Computed values

We ran HSE06 on AlIn2Se2S2 [C2/m] and found that its bulk modulus is 53 GPa.
When Hf2WSe4Te2 [P3m1] is calculated with r²SCAN+rVV10, the bulk modulus is 34 GPa.
When Ta3ZrVN5 [P3m1] is calculated with MACE-MPA-0 (machine-learned potential), the bulk modulus is 310 GPa.
We ran HSE06 on FrScO2 [I-42d] and found that its bulk modulus is 49 GPa.
We ran AFQMC on zinc-blende PbTe and found that its bulk modulus is 25 GPa. When PbTe (NaCl-type, Fm-3m) is measured, the bulk modulus is 39.76 GPa (298 K, adiabatic).
When CaMgIn2 [Fm-3m] is calculated with PET-OMAD-S (machine-learned potential), the bulk modulus is 39 GPa.
When TiWNiAl [F-43m] is calculated with optB88-vdW, the bulk modulus is 169 GPa.
When BaMgSiSn2 [I-4m2] is calculated with PBEsol, the bulk modulus is 43 GPa.
When HgZnCdSe3 [Cc] is calculated with Stillinger-Weber (force field), the bulk modulus is 57 GPa.
When Ag7Pt [Fm-3m] is calculated with PBEsol, the bulk modulus is 138 GPa.
We ran PET-OMAD-S (machine-learned potential) on half-Heusler YNiBi [F-43m] and found that its bulk modulus is 87 GPa.
When Hf2NbAl [P4/mmm] is calculated with MACE-MPA-0 (machine-learned potential), the bulk modulus is 135 GPa.
We ran LDA on TiFeIrZn [F-43m] and found that its bulk modulus is 236 GPa.
We ran PBEsol on Rb2NbMnF6 [Fm-3m] and found that its bulk modulus is 70 GPa.
When Na3IF2 [P-3m1] is calculated with SOGGA11, the bulk modulus is 22 GPa.
When Ni2SnO4 [Fd-3m] is calculated with SevenNet-l3i5 (machine-learned potential) (remark: not the ground state), the bulk modulus is 143 GPa.
When NaCl-type SnSb is calculated with r2SCAN, the bulk modulus is 58 GPa.
We ran PET-OMAD-S (machine-learned potential) on InAlTe2 [I4/mcm] and found that its bulk modulus is 26 GPa.
We ran SevenNet-0 (machine-learned potential) on RbIrF6 [R-3m] and found that its bulk modulus is 15 GPa.
We ran rev-vdW-DF2 on WTaTiC3 [P-6] and found that its bulk modulus is 287 GPa.
When Ta4Nb2C5N [Cm] is calculated with SevenNet-l3i5 (machine-learned potential), the bulk modulus is 294 GPa.
We ran PBEsol on Mg2Y [P6/mmm] and found that its bulk modulus is 41 GPa.
When NbRu7 [P-6m2] is calculated with PBEsol, the bulk modulus is 313 GPa.
We ran MACE-MPA-0 (machine-learned potential) on TlHIBr [Ima2] and found that its bulk modulus is 10 GPa.
When SrNiCl6 [R-3m] is calculated with HSE06 (remark: doubtful: it relaxed to a cell whose proportions differ from the given one's by over 8%), the bulk modulus is 7 GPa.
We ran PBEsol on Co5IrNi2Si4 [I-42m] and found that its bulk modulus is 209 GPa.
When CuHgTlTe3 [Cm] is calculated with PET-OMAD-S (machine-learned potential), the bulk modulus is 43 GPa.
When TiPdIn [P63/mmc] is calculated with PBEsol, the bulk modulus is 139 GPa.
We ran PET-OMat-S (machine-learned potential) on Pd5AgSi [P4/mmm] and found that its bulk modulus is 141 GPa.
We ran MEAM (force field) on Pt7Ni2 [P-31m] and found that its bulk modulus is 266 GPa.
When K2CaZnSTe2 [Cm] is calculated with PBEsol, the bulk modulus is 20 GPa.
We ran rVV10 on CaMgPCl [R-3m] and found that its bulk modulus is 36 GPa.